Simulation summary

The etch step *RuO2F + *F → RuO2F2(g) (the Ru is an adatom, and takes F from the terrace) on F-covered Ru(0001) (4.0 F atoms per nm² on the terrace) (1.01 nm² cell) was studied in rev-vdW-DF2//r2SCAN+rVV10 (remark: not checked against measurements), where its reaction energy (to the separated products) equals 4.98 eV.

CH3C(O)O* + O* -> CH2C(O)O* + OH* on Mo (111) was studied in optB88-vdW//rev-vdW-DF2 (remark: not checked against measurements), where its reaction energy (each species adsorbed separately) equals 0.30 eV.